Simulation summary

Calculations on the reaction Ge2H6(g) + H* → GeH3* + GeH4(g) (exchange with a surface group; the two bonds swap partners) at a surface Si atom on H-covered Si(001)-2×1, strained by −3.0% in its plane (2.22 nm² cell) with rev-vdW-DF2//r²SCAN+rVV10 (remark: not checked against measurements; a lower path may exist) yield an E_a from the adsorbed state of 2.59 eV, a relative energy of the transition state (zero = separated reactants) of 2.30 eV, a reverse reaction barrier relative to the adsorbed product state of 2.62 eV and a ΔE‡_overall, largest rise from any state to a subsequent one, desorption step included of 2.59 eV.